## Ti(PO4)F in C2/c, #15
HSE06 results
calculated lowest direct bandgap: 4.42 eV
calculated band-gap energy (incl. SOC): 4.30 eV

## Na2Mn3Cl8 in R-3m, #166
r²SCAN+U results
compression modulus: 27 GPa

## Rb2MgNiH6 in P-3m1, #164
HSE06 results
calculated band gap: 2.77 eV

## SrNiNpS3 in Cmcm, #63
r2SCAN results
magnetic moment: 0.50 μB per atom